Within rev-vdW-DF2, the band of the twist of CH2 bonded to C and N (one mode per cell) at the reacting site before the step O-Hf(NEtMe)(OH)2* + H2O → O-Hf(OH)3* + HNEtMe (earlier: Hf(NEtMe)4 binds at O-H and loses NEtMe as HNEtMe, then H2O replaces the grafted group's NEtMe with OH, releasing HNEtMe (twice)) on α-cristobalite SiO2(101) with a single-silanol density of 4.9 nm⁻² (supercell cross-section 1.6 nm²) (remark: such values missed their lab check in r2SCAN+rVV10) is found to have an ω_harm of 1296 cm-1.